crystal; space group; case; theory; unit-cell edge length a [Å]; lattice parameter c [Å]; ρ_calc [g cm⁻³]; average nearest-neighbor distance ⟨dNN⟩ [Å]; d_min(N–first shell) [Å]; longest center-to-vertex distance in the N coordination polyhedron [Å]; measured
BN; P-6m2; at 3 GPa; rev-vdW-DF2; 2.506; 6.134; 2.471; 1.447; 1.447; 1.447; "BN (cubic, zincblende, F-43m) at ambient pressure: density 3.48 g/cm³ (theoretical density); BN (α-BN, graphite type, P-6m2) at ambient pressure: a = 2.504, c = 6.674 Å"